Simulation summary

r2SCAN on r2SCAN+rVV10 geometries gives a surface Zn atom (bonded to 4 O; 1.6 Å below the surface's top heavy atom; one of 8 alike) of hydroxylated wurtzite ZnO(10-10), with 3.0 terminal OH, 3.0 bridging OH and 3.0 H2O per nm² a Zn Bader charge (ground state) of 1.28 e, a q_Bader(Zn) with the core hole (hole charge included) of 1.88 e and a difference between the highest and lowest initial-state Zn 2p3/2 shifts of like atoms of 0.07 eV.